Within DFT (r2SCAN), the V_O–S_O pair in α-quartz SiO₂ (P3₂21, no. 154) (net spin 1 μB at charge -1 and 0 μB at charge -2, in a metastable form at charge -2) (remark: the same atoms are lower as another defect; one charge would lose its carrier to a band; such energies were too low in their lab check) is found to have a vertical optical ionization energy, electron to the conduction band, initial charge state -2 of 1.64 eV and a vertical emission energy for recombination of a valence band hole with the defect in charge state -2 of 4.97 eV.

The V_O–V_Ga pair in monoclinic InGaZnO₄ (P2/m, no. 10) (with its cations ordered, on the O site with 2 Ga + 2 Zn neighbours at a mean 2.03 Å, net spin 1 μB at charge +2 and 2 μB at charge +1, in a metastable form at charge +1) was studied in DD-r2SCAN (remark: one charge is never the lowest (negative U); such values missed their lab check), where its vertical optical ionization energy, electron to the conduction band, initial charge state +1 equals 1.98 eV and its vertical emission energy for recombination of a valence band hole with the defect in charge state +1 equals 2.10 eV.

Within hybrid DFT (HSE06), F on O's site next to interstitial H in monoclinic HfO2 (P21/c) (on the O site with 3 Hf neighbours at a mean 2.08 Å, net spin 0 μB at charge 0 and 1 μB at charge -1) (remark: one charge is never the lowest (negative U); such energies were too low in their lab check) is found to have a vertical optical ionization energy, electron to the conduction band, initial charge state -1 of 1.09 eV.

Within DFT (r2SCAN), the point defect In_Zr in monoclinic ZrO₂ (net spin 1 μB at charge 0 and 0 μB at charge -1) (remark: the same atoms are lower as another defect; depends on the cell's size; the host also self-traps holes; such energies were too low in their lab check) is found to have a vertical photoionization energy for hole emission from charge state 0 of 0.39 eV.